SiH2Cl2 adsorbed on the clean p(2×2) Si0.5Ge0.5(100) surface with buckled dimers, coverage 0.82 per nm², reacted: split into SiH2Cl (on Ge) and Cl (on Si), 1 Si-Cl bond opened by rev-vdW-DF2//r2SCAN+rVV10 (remark: the same calculation in r2SCAN+rVV10 missed its lab check; one random arrangement of the alloy; other products may be lower) -> reactive adsorption energy E_ads vs. gas-phase adsorbate (more negative = stronger binding) -1.75 eV
dissociation of adsorbed cyclo[C(C(CH2)2)CHCHC(CH3)CHCH] into cyclo[C(C(CH2)2)CCHC(CH3)CHCH]* and H* on Ru(10-15) by RPBE//rev-vdW-DF2 (remark: not checked against measurements) -> ΔE of reaction with adsorbates at infinite separation 0.23 eV